{"compound": "Cs3RbCu2P2", "space_group": "Pm", "system": "neutral Rb vacancy, 32-atom cell, from the pure elements", "method": "DFT-PBEsol", "defect formation energy [eV]": 0.77}
{"compound": "InGa3TeSe3", "space_group": "P3m1", "system": "neutral In-on-Te antisite, 32-atom cell", "method": "DD-RSH-CAM", "remark": "doubtful: the moment doesn't fit the electron count, so bands are partly filled on this k-mesh", "computed energy separation between the highest filled and lowest empty states [eV]": 0.000, "total magnetic moment per cell [Bohr magnetons]": 0.500, "largest single-site spin moment (m_max) [Bohr magnetons]": 0.127}